Calculated properties

Task: estimate the r²SCAN+rVV10 result for the band of the Si-O stretch of OH bonded to Si (mixed with the bend of OH bonded to Si; motion of the slab's own bonds; the higher in wavenumber of 2 such; 2 modes per cell) at the reacting site before the step O-H* + Hf(MeCp)2Me(OMe) → O-Hf(MeCp)2Me* + MeOH on OH-terminated α-cristobalite SiO2(101) with 4.9 single Si-OH groups per nm² (1.6 nm² supercell).
Answer: average interatomic distance in the bonds that stretch 1.629 Å, Cartesian harmonic force constant k coupling the two atoms along their bond 26.5 eV/Å² and assigned motion's contribution to the vibrational band 49 %